* hexagonal Li$_2$CaNb$_4$O$_8$ (space group P$\bar{6}$2m, #189): HSE06 hybrid DFT V/N 11 Å³ per atom
* TlNbSe3 (space group Cmc21): r²SCAN+rVV10 V/N 26 Å³ per atom
* rhombohedral GeSbTe$_3$ (space group R$\bar{3}$, #148): r²SCAN+rVV10 V/N 33 Å³ per atom
* tetragonal Ta$_4$GaC$_4$ (space group I4/m, #87): DFT (PBEsol) V/N 12 Å³ per atom
* orthorhombic gallium antimonate (GaSbO$_4$) (space group Cmmm, #65): HSE06 hybrid DFT V/N 11 Å³ per atom
* rhombohedral PbSnTeSe (space group R3m, #160): HSE06+D3 V/N 29 Å³ per atom
* orthorhombic YBC$_5$ (space group Amm2, #38): r2SCAN meta-GGA V/N 10 Å³ per atom
* orthorhombic CuAl$_5$ (space group Cmcm, #63): optB86b-vdW V/N 15 Å³ per atom
* orthorhombic W$_3$B$_4$ (space group Cmmm, #65): DFT (PBEsol) V/N 10 Å³ per atom
* IrP2 (space group P21/c): HSE06 hybrid DFT V/N 15 Å³ per atom
* rhombohedral Al$_6$Ge$_5$ (space group R$\bar{3}$c, #167): r2SCAN meta-GGA V/N 20 Å³ per atom
* tetragonal TiPd$_5$Hg$_2$ (space group P4/mmm, #123): r2SCAN meta-GGA V/N 16 Å³ per atom
* triclinic KMg$_3$AlSi$_3$O$_{10}$(OH)$_2$ (space group P1, #1): r2SCAN meta-GGA V/N 11 Å³ per atom
* orthorhombic ZnGa$_2$ON$_2$ (space group Cmc2$_1$, #36): HSE06 hybrid DFT V/N 12 Å³ per atom
* rhombohedral Ti$_4$SiC$_3$ (space group R$\bar{3}$m, #166): r2SCAN meta-GGA V/N 12 Å³ per atom
* BiSbO3 (space group Pnma): r²SCAN+D4 V/N 17 Å³ per atom
* orthorhombic TlCuO$_2$ (space group Cmcm, #63): r²SCAN+U V/N 17 Å³ per atom
* Li2VHO2 (space group P-3m1): r2SCAN meta-GGA V/N 9 Å³ per atom
* triclinic Cs$_2$Rb$_2$Te$_3$S$_3$ (space group P1, #1): r²SCAN+rVV10 V/N 36 Å³ per atom
* orthorhombic Li$_2$ZnTiO$_4$ (space group Pmn2$_1$, #31): r²SCAN+U V/N 11 Å³ per atom
* MoBO₃ (space group C2/c, #15): HSE06 hybrid DFT V/N 9 Å³ per atom
* orthorhombic HfZrOsPdSb$_2$ (space group Pmm2, #25): r2SCAN meta-GGA V/N 21 Å³ per atom
* monoclinic MgOs$_2$O$_6$ (space group C2/m, #12): r2SCAN meta-GGA V/N 11 Å³ per atom
* orthorhombic TlBaO$_3$ (space group Imma, #74): r2SCAN meta-GGA V/N 16 Å³ per atom